DFT results

With r2SCAN shifted to the HSE06 gap, we obtain for barium metavanadate (space group P-31m, trigonal) a refractive index at 589 nm (across c) of 2.51 and a refractive index at 589 nm (along c) of 2.32.
With r2SCAN shifted to the HSE06 gap+SOC, we obtain for BiIrBr6 (space group C2, monoclinic) a refractive index at 589 nm (perpendicular to the ab plane) of 2.40, a refractive index at 589 nm (along b) of 2.60 and a refractive index at 589 nm (along a) of 2.62.